| formula | symmetry | system | theory | remark | Arrhenius activation energy of diffusion by Pd interstitials at 300 °C, including defect formation and migration [eV] |
|---|---|---|---|---|---|
| PdAl | P213 | 0.2 at.% excess Pd | PBEsol + dilute-defect thermodynamics | the same calculation in r2SCAN missed its lab check on diffusion in compounds | 3.39 |